| crystal | space group | case | theory | E_f [eV] |
|---|---|---|---|---|
| KThCuS3 | Cmcm | neutral Cu-on-S antisite (5-fold site), 36-atom cell, from the pure elements | SevenNet-0+D3(BJ) (machine-learned potential) | 4.20 |